DFT results

We ran TASK on a near-interface hydrogen interstitial in Al$_2$O$_3$/4H-SiC(0001) (2.4 Å into a-Al$_2$O$_3$ from interface 2 (C-face 4H-SiC(000$\bar{1}$)/Al$_2$O$_3$), coordinated by 1 O in charge state +1, by 2 Al in charge state -1) (remark: one site in one model; shallow levels aren't counted; its depth differs with its charge) and found that its stable charge with the Fermi level at the VBM of 4H-SiC is 1 e and its stable charge with the Fermi level at the CBM of 4H-SiC is -1 e. When a Si vacancy with 4 N in place of 4 C beside it near the interface of nitrided SiO2 on the polar faces of 4H-SiC (3.2 Å deep on the 4H-SiC side of interface 1, nitrided SiO$_2$/Si-face 4H-SiC(0001)) is calculated with r²SCAN (remark: one site in one model; shallow levels aren't counted), the stable charge with the Fermi level at the VBM of 4H-SiC is 2 e and the stable charge with the Fermi level at the CBM of 4H-SiC is 0.00 e.